DFT results

Task: estimate the HSE06 hybrid DFT result for Pb2Mg4SSe5 (space group P3m1) (on the lattice of Pb2Cd4SSe5).
Answer: electron effective mass 0.84 electron masses

Task: estimate the AM05 result for LiNbO3-type MgTiO3 (space group R3c) (+2% biaxial strain in the (0001) plane, other dimensions held) (remark: doubtful).
Answer: electron effective mass 1.98 electron masses

Q: What does DFT (PBEsol) give for Cd3Zn2Te4Se (space group Cm) (at 3 GPa)?
A: The electron effective mass is 0.07 electron masses.

Q: What does sX-LDA give for C16H30Si2 (space group P-1) (at 1.5 GPa) (remark: doubtful)?
A: The electron effective mass is 3.07 electron masses.

Task: estimate the r2SCAN meta-GGA result for Ba2CdAs2 (space group Ibam).
Answer: electron effective mass 0.54 electron masses

Task: estimate the HSE06 hybrid DFT result for Ag2HfSO6 (space group Fm-3m).
Answer: electron effective mass 0.34 electron masses

Q: What does rVV10 give for C6H8N8O8 (space group C2/m) (at 4.5 GPa)?
A: The electron effective mass is 1.25 electron masses.

Q: What does BEEF-vdW give for Sc2GaF9 (space group P-3m1) (remark: doubtful)?
A: The electron effective mass is 4.54 electron masses.

Task: estimate the TASK result for Rb2CuCl3 (space group I4/mmm).
Answer: electron effective mass 0.60 electron masses

Q: What does r2SCAN meta-GGA give for LiClF6 (space group R-3) (remark: doubtful)?
A: The electron effective mass is 4.85 electron masses.

Q: What does HSE06 hybrid DFT give for Sr3Al3Si2NbO14 (space group P321) (remark: doubtful)?
A: The electron effective mass is 2.51 electron masses.

Q: What does HSE12 give for Li2GeTe3 (space group Cm) (Cm ordering)?
A: The electron effective mass is 0.21 electron masses.